Simulation summary

| Formula | Theory | Calculated G₀W₀ quasiparticle gap (excitonic effects neglected) [eV] |
|---|---|---|
| baddeleyite-type HfO₂ | G0W0 from r²SCAN, before the exciton | 6.21 |